DFT results

Q: What does r2SCAN give for La4RuSn2 (space group C2/m)?
A: The colour CIELAB (L*) is 76, the colour CIELAB (a*) is 1, the colour CIELAB (b*) is -3 and the colour CIELAB (C*) is 3.

Task: estimate the r2SCAN result for rhombohedral BaCa₂Au₉ intermetallic (space group R3̄m).
Answer: resistivity times mean free path along worst axis 23.1 ×10⁻¹⁶ Ω m²

Task: estimate the r2SCAN result for CuVF6 (space group I4/mmm).
Answer: quadrupole coupling size (V) 5.34 MHz and highest NQR line (V) 1.14 MHz

Q: What does r2SCAN give for monoclinic calcium europium tantalum oxide CaEu₂TaO₆ (space group P2₁/c)?
A: The states at the Fermi level is 1.04 per eV per atom.

Task: estimate the r2SCAN result for orthorhombic HfMoGa₂ intermetallic (space group Pnma).
Answer: nearest neighbours (Ga–Ga) 2.55 Å, nearest neighbours (Mo–Ga) 2.63 Å and nearest neighbours (Hf–Ga) 2.74 Å

Q: What does r2SCAN+U give for monoclinic calcium bismuth nickel oxide CaBiNiO₅ (space group P2₁/c)?
A: The distance to the next valence band of its spin is 0.20 eV.

Task: estimate the r2SCAN+rVV10 result for monoclinic Ge₃F₈ (space group P2₁/c).
Answer: hole density of states mass 4.5 m_e, effective density of valence states at 300 K 2.4e+20 per cm³ and distance to the next valence band 0.02 eV

Task: estimate the r2SCAN result for HfNiCuAl (space group P63mc).
Answer: permittivity at 633 nm (ε1) 12 and permittivity at 633 nm (ε2) 15

Q: What does r2SCAN give for Ag5InF8 (space group C2/m)?
A: The electron density of states mass is 0.49 m_e, the effective density of conduction states at 300 K is 8.7e+18 per cm³, the distance to the next conduction band is 4.17 eV, the hole mass is 9.9 m_e, the hole density of states mass is 16 m_e and the effective density of valence states at 300 K is 1.6e+21 per cm³.

Task: estimate the r2SCAN result for tetragonal LaCu₂SiP (space group I4mm).
Answer: nearest neighbours (Si–P) 2.34 Å, nearest neighbours (Cu–Si) 2.38 Å and nearest neighbours (La–P) 3.13 Å

Task: estimate the r2SCAN result for Cs₃HSe₂O₈ phase III.
Answer: elastic constant (C44) 11.6 GPa, elastic constant (C55) 12.2 GPa, elastic constant (C66) 11.0 GPa, elastic constant (C15) 8.4 GPa, elastic constant (C25) -2.5 GPa and elastic constant (C35) -0.3 GPa

Q: What does r2SCAN give for tetragonal Ce₂Fe₂O₅S₂ (space group I4/mmm)?
A: The electron mass (in the ab plane) is 2.7 m_e.

Q: What does r2SCAN give for cubic V₂MnCo₃Ga₂ intermetallic (space group Pn3̄m)?
A: The mean Bader basin volume (V) is 9.8 Å³, the mean Bader basin volume (Mn) is 12.2 Å³, the mean Bader basin volume (Co) is 12.7 Å³ and the mean Bader basin volume (Ga) is 12.5 Å³.

Task: estimate the r2SCAN+rVV10 result for monoclinic C₂H₆KO₆P (space group P2₁/c).
Answer: mean Bader charge (K) 0.89 e, mean Bader charge (H) 0.47 e, mean Bader charge (C) 0.52 e, mean Bader charge (P) 3.66 e and mean Bader charge (O) -1.40 e

Task: estimate the r2SCAN result for orthorhombic palladium platinum antimonide Pd₃PtSb₂ (space group Cmc2₁).
Answer: interband ε2 (0.5 eV) 54, interband ε2 (0.75 eV) 52, interband ε2 (1 eV) 41, interband ε2 (1.25 eV) 37, interband ε2 (1.5 eV) 34 and interband ε2 (2 eV) 21

Q: What does r2SCAN+rVV10 give for monoclinic cesium potassium technetium bromide CsK₂TcBr₈ (space group P2/m)?
A: The electron mass (along a) is 0.023 m_e, the electron mass (along b) is 28 m_e and the electron mass (normal to the ab plane) is 48 m_e.